DFT results

compound	system	theory	remark	result
amorphous In-Ga-Zn oxide (In:Ga:Zn = 2:1:1)	O atom (bonded to 2 In and 1 Ga; 2.53 Å from the defect) at an O vacancy holding one H (charge -1; as H on metal; the missing O was bonded to 1 In and 2 Ga; nearest metals Ga at 1.8 Å, In at 2.1 Å, Ga at 2.7 Å, In at 3.2 Å and Zn at 3.3 Å)	r2SCAN	such values missed their lab check; a learned potential made the glass; it may ionize in a larger cell; metals trap two of the electrons, and in HSE06 such forms are almost never as stable as charge +1; includes a lasting rearrangement of the glass	quadrupole coupling C_Q of ¹⁷O 5.13 MHz; field-gradient asymmetry η 0.72
amorphous InGaZnO4	O atom (bonded to 1 In, 1 Ga and 2 Zn; 2.49 Å from the defect) at an O vacancy holding one H (charge -1; as H on metal; the missing O was bonded to 2 In and 2 Zn; nearest metals Zn at 1.6 Å, Zn at 2.2 Å, In at 2.3 Å, In at 2.6 Å and Zn at 3.1 Å)	HSE06 on r2SCAN geometries	such values missed their lab check; a learned potential made the glass; it may ionize in a larger cell; metals trap two of the electrons, and in HSE06 such forms are almost never as stable as charge +1; includes a lasting rearrangement of the glass	quadrupole coupling C_Q of ¹⁷O 1.50 MHz
amorphous In-Ga mixed oxide with a molar In-to-Ga ratio of 1:1	O atom (bonded to 2 In and 1 Ga; to 2 In and 2 Ga without the defect; 2.64 Å from the defect) at an O vacancy (charge 0; the missing O was bonded to 4 In; nearest metals In at 1.7 Å, In at 2.1 Å, In at 2.5 Å, In at 2.6 Å and Ga at 3.8 Å)	r2SCAN	such values missed their lab check; a learned potential made the glass; includes a lasting rearrangement of the glass; the sign means little, as η is near 1	quadrupole coupling C_Q of ¹⁷O -1.27 MHz; field-gradient asymmetry η 0.99
In-Ga-Zn oxide (amorphous, 10:1:1 metal atomic ratio)	O atom (bonded to 2 In and 2 Ga; 3.54 Å from the defect) at interstitial H (charge -1; as a hydroxyl; nearest metals In at 2.6 Å, In at 2.7 Å, In at 2.7 Å, In at 2.8 Å and In at 2.9 Å)	LAK on r2SCAN geometries	such values missed their lab check; a learned potential made the glass; it may ionize in a larger cell; metals trap two of the electrons, and in HSE06 such forms are almost never as stable as charge +1	quadrupole coupling C_Q of ¹⁷O 1.64 MHz
In-Ga-Zn oxide (amorphous, 1:2:1 metal atomic ratio)	O atom (bonded to 1 Ga and 2 Zn at 1.80 to 1.97 Å), pristine, quenched model 2	LAK on r2SCAN geometries	such values missed their lab check; a learned potential made the glass; the sign means little, as η is near 1	quadrupole coupling C_Q of ¹⁷O -4.00 MHz
In-Ga-Zn oxide (amorphous, 2:3:1 metal atomic ratio)	O atom (bonded to 3 Ga; 3.64 Å from the defect) at an O vacancy holding one H (charge -1; as H on metal; the missing O was bonded to 1 In, 2 Ga and 1 Zn; nearest metals Zn at 1.5 Å, Ga at 1.8 Å, Ga at 2.1 Å, Zn at 2.6 Å and In at 3.6 Å)	HSE06 on r2SCAN geometries	such values missed their lab check; a learned potential made the glass; metals trap two of the electrons, and in HSE06 such forms are almost never as stable as charge +1	quadrupole coupling C_Q of ¹⁷O 5.17 MHz
amorphous In-Ga mixed oxide with a molar In-to-Ga ratio of 1:2	O atom (bonded to 1 In and 3 Ga; 3.16 Å from the defect) at an O vacancy (charge 0; the missing O was bonded to 1 In and 2 Ga; nearest metals Ga at 1.6 Å, Ga at 1.7 Å, In at 2.2 Å, In at 3.3 Å and Ga at 3.5 Å)	LAK on r2SCAN geometries	such values missed their lab check; a learned potential made the glass	quadrupole coupling C_Q of ¹⁷O 1.96 MHz
amorphous In2O3	O atom (bonded to 4 In; 3.91 Å from the defect) at an O vacancy (charge 0; the missing O was bonded to 4 In; nearest metals In at 1.6 Å, In at 2.1 Å, In at 2.1 Å and In at 2.7 Å)	LAK on r2SCAN geometries	such values missed their lab check; a learned potential made the glass; it may ionize in a larger cell; the sign means little, as η is near 1	quadrupole coupling C_Q of ¹⁷O 1.86 MHz
In-Ga-Zn oxide (amorphous, 1:3:2 metal atomic ratio)	O atom (bonded to 1 Ga and 2 Zn; 3.30 Å from the defect) at interstitial H (charge -1; as H on metal; nearest metals Zn at 1.7 Å, Zn at 1.7 Å, Zn at 2.4 Å, Zn at 3.1 Å and In at 3.1 Å)	LAK on r2SCAN geometries	such values missed their lab check; a learned potential made the glass; usually not the lowest form at this charge	quadrupole coupling C_Q of ¹⁷O 4.94 MHz
In-Ga-Zn oxide (amorphous, 5:1:6 metal atomic ratio)	O atom (bonded to 3 Zn at 1.89 to 1.91 Å), pristine, quenched model 3	HSE06 on r2SCAN geometries	such values missed their lab check; a learned potential made the glass	quadrupole coupling C_Q of ¹⁷O 3.43 MHz
non-crystalline Ga2O3	O atom (bonded to 3 Ga; 2.30 Å from the defect) at an O vacancy (charge 0; the missing O was bonded to 4 Ga; nearest metals Ga at 1.5 Å, Ga at 1.8 Å, Ga at 2.3 Å, Ga at 2.3 Å and Ga at 3.4 Å)	r2SCAN	such values missed their lab check; a learned potential made the glass; the sign means little, as η is near 1	quadrupole coupling C_Q of ¹⁷O -5.31 MHz; field-gradient asymmetry η 1
In-Ga-Zn oxide (amorphous, 4:2:3 metal atomic ratio)	O atom (bonded to 1 In and 2 Zn; 3.02 Å from the defect) at an O vacancy holding one H (charge +1; as H on metal; the missing O was bonded to 1 In, 1 Ga and 2 Zn; nearest metals Zn at 1.8 Å, Zn at 2.1 Å, In at 2.5 Å, Ga at 2.9 Å and Zn at 3.4 Å)	r2SCAN	such values missed their lab check; a learned potential made the glass; the sign means little, as η is near 1	quadrupole coupling C_Q of ¹⁷O 4.37 MHz; field-gradient asymmetry η 0.91
amorphous In-Ga-Zn oxide (In:Ga:Zn = 2:1:3)	O atom (bonded to 3 In and 1 Zn; 3.68 Å from the defect) at an O vacancy holding one H (charge +1; as H on metal; the missing O was bonded to 1 In, 2 Ga and 1 Zn; nearest metals Ga at 1.8 Å, Zn at 2.0 Å, Ga at 2.3 Å, In at 2.6 Å and In at 3.3 Å)	LAK on r2SCAN geometries	such values missed their lab check; a learned potential made the glass	quadrupole coupling C_Q of ¹⁷O 2.66 MHz
amorphous In-Zn mixed oxide with a molar In-to-Zn ratio of 5:1	O atom (bonded to 4 In; 2.63 Å from the defect) at interstitial H (charge -1; as H on metal; nearest metals In at 1.9 Å, In at 2.0 Å, In at 2.7 Å, In at 2.9 Å and In at 3.4 Å)	HSE06 on r2SCAN geometries	such values missed their lab check; a learned potential made the glass; usually not the lowest form at this charge; includes a lasting rearrangement of the glass	quadrupole coupling C_Q of ¹⁷O 2.95 MHz
amorphous Ga-Zn mixed oxide with a molar Ga-to-Zn ratio of 2:1	O atom (bonded to 2 Ga and 1 Zn; 3.60 Å from the defect) at interstitial H (charge -1; as a hydroxyl; nearest metals Ga at 2.5 Å, Ga at 2.5 Å, Zn at 2.9 Å, Ga at 3.0 Å and Ga at 3.2 Å)	r2SCAN	such values missed their lab check; a learned potential made the glass; metals trap two of the electrons, and in HSE06 such forms are almost never as stable as charge +1; includes a lasting rearrangement of the glass	quadrupole coupling C_Q of ¹⁷O 4.70 MHz; field-gradient asymmetry η 0.18
In-Ga-Zn oxide (amorphous, 1:1:4 metal atomic ratio)	O atom (bonded to 1 Ga and 3 Zn; 3.60 Å from the defect) at interstitial H (charge -1; as a hydroxyl; nearest metals Zn at 2.4 Å, Zn at 2.5 Å, Ga at 2.5 Å, Ga at 2.8 Å and In at 3.2 Å)	HSE06 on r2SCAN geometries	such values missed their lab check; a learned potential made the glass; it may ionize in a larger cell; metals trap two of the electrons, and in HSE06 such forms are almost never as stable as charge +1; includes a lasting rearrangement of the glass	quadrupole coupling C_Q of ¹⁷O -2.32 MHz
amorphous In-Zn mixed oxide with a molar In-to-Zn ratio of 1:3	O atom (neighbours Zn at 1.87 Å (which has 3 O), Zn at 2.00 Å (5 O), Zn at 2.01 Å (4 O), In at 2.26 Å (6 O); 3.16 Å from the defect) at an O vacancy (charge 0; the missing O was bonded to 1 In and 3 Zn; nearest metals Zn at 1.7 Å, Zn at 1.8 Å, In at 2.0 Å, Zn at 2.4 Å and In at 3.3 Å)	LAK on r2SCAN geometries	such values missed their lab check; a learned potential made the glass	quadrupole coupling C_Q of ¹⁷O -2.56 MHz; field-gradient asymmetry η 0.38
In-Ga-Zn oxide (amorphous, 1:1:2 metal atomic ratio)	O atom (bonded to 1 In and 3 Zn; 2.71 Å from the defect) at interstitial H (charge -1; as H on metal; nearest metals Zn at 1.7 Å, In at 2.1 Å, Zn at 2.3 Å, Ga at 2.6 Å and In at 3.2 Å)	r2SCAN	such values missed their lab check; a learned potential made the glass; usually not the lowest form at this charge	quadrupole coupling C_Q of ¹⁷O -2.84 MHz; field-gradient asymmetry η 0.83
In-Ga-Zn oxide (amorphous, 1:3:6 metal atomic ratio)	O atom (bonded to 2 In, 1 Ga and 1 Zn at 1.87 to 2.27 Å), pristine, quenched model 1	LAK on r2SCAN geometries	such values missed their lab check; a learned potential made the glass	quadrupole coupling C_Q of ¹⁷O 4.98 MHz
amorphous Ga-Zn mixed oxide with a molar Ga-to-Zn ratio of 1:2	O atom (bonded to 1 Ga and 3 Zn; 3.90 Å from the defect) at interstitial H (charge -1; as H on metal; nearest metals Zn at 1.6 Å, Zn at 1.8 Å, Ga at 2.8 Å, Ga at 2.9 Å and Ga at 3.1 Å)	r2SCAN	such values missed their lab check; a learned potential made the glass; usually not the lowest form at this charge	quadrupole coupling C_Q of ¹⁷O -2.61 MHz; field-gradient asymmetry η 0.63
amorphous In-Zn mixed oxide with a molar In-to-Zn ratio of 1:1	O atom (bonded to 2 In and 2 Zn; 3.41 Å from the defect) at an O vacancy (charge +2; the missing O was bonded to 1 In and 3 Zn; nearest metals Zn at 2.0 Å, Zn at 2.2 Å, Zn at 2.5 Å, In at 2.6 Å and Zn at 3.4 Å)	LAK on r2SCAN geometries	such values missed their lab check; a learned potential made the glass	quadrupole coupling C_Q of ¹⁷O 2.28 MHz
In-Ga-Zn oxide (amorphous, 2:1:2 metal atomic ratio)	O atom (bonded to 3 In and 1 Zn; 2.98 Å from the defect) at interstitial H (charge +1; as a hydroxyl; nearest metals Zn at 2.4 Å, Zn at 2.5 Å, In at 2.8 Å, Ga at 3.0 Å and In at 3.1 Å)	HSE06 on r2SCAN geometries	such values missed their lab check; a learned potential made the glass	quadrupole coupling C_Q of ¹⁷O -3.55 MHz